{"formula": "sapphire (Al2O3)", "case": "carbon-vacancy pair (C_Al–V_Al), charge 0, spin 1, about C1 symmetry, nucleus: O with 3 Al at 1.87 to 1.99 Å, with the most spin", "xc": "HSE06", "remark": "the ground state is unsure", "¹⁷O HFC principal value A_ii (lowest in magnitude) [MHz]": 34.7, "intermediate-magnitude principal value of the ¹⁷O hyperfine tensor [MHz]": 34.8, "¹⁷O principal hyperfine coupling constant (largest in magnitude) [MHz]": -148, "core contribution to the ¹⁷O Fermi contact term [MHz]": 51.3}
{"formula": "stack of HfO2 (monoclinic, (010) orientation) between TiN(001) electrodes with its oxygen content raised by 7.5 atoms/nm²", "case": "O atom (bonded to 4 Hf at 2.13 to 2.37 Å; 2.0 Å from the defect's centre; 4.5 Å into the monoclinic HfO2(010) from the electrode's outer plane) at an O vacancy (4.4 Å into the monoclinic HfO2(010) from the electrode's outer plane) in a stack", "xc": "r2SCAN ΔSCF", "remark": "atoms' shifts narrowly missed their lab check; one small model of the interface; the oxide's binding energies are probably too high", "O 1s binding energy relative to the Fermi level, calibrated to one measured line [eV]": 531.49}